{"formula": "WZn7", "sg": "I4/mmm", "xc": "PET-OMat-S (machine-learned potential)", "E_f [eV/atom]": 0.1}
{"formula": "Ti2MgC", "sg": "#166", "xc": "MS0", "remark": "doubtful: it includes the strain energy of another functional's geometry", "E_f [eV/atom]": -0.5}
{"formula": "Ga5Al3C6", "sg": "#6", "xc": "r²SCAN", "E_f [eV/atom]": 0.2}
{"formula": "AlHgCuTe3", "sg": "#8", "xc": "GGA-PBEsol", "E_f [eV/atom]": -0.2}